a free-standing (-111) film of 6 cation layers cut from monoclinic (P21/c) ZrO2 (bare, doped with 1 Ba for Zr and 1 O vacancy per 44 Å² cell, dopants in the second cation layer) was studied in r2SCAN+rVV10 (remark: not checked against measurements), where its mean effective coordination number of Ba equals 7.2, its mean bond length of Ba equals 2.629 Å, its mean Bader charge of Ba equals 1.55 e, its shortest distance from Ba to O vacancy equals 1.45 Å and its mean change in the bond vectors far from the dopants equals 0.02 Å.